When ordered CaSe$_{0.5}$Te$_{0.5}$ (R3m) is calculated with MACE-MPA-0 (machine-learned potential), the heat of formation is -1.61 eV per atom.
When HfPbH$_6$ (R$\bar{3}$m) is calculated with r2SCAN meta-GGA, the heat of formation is 0.10 eV per atom.
When ReWTe$_4$ (Pm) is calculated with PBE+rVV10L (remark: doubtful: it includes the strain energy of another functional's geometry), the heat of formation is -0.01 eV per atom.
We ran vdW-DF-C09 on RhAl$_2$ (P4/mmm) and found that its heat of formation is -0.63 eV per atom.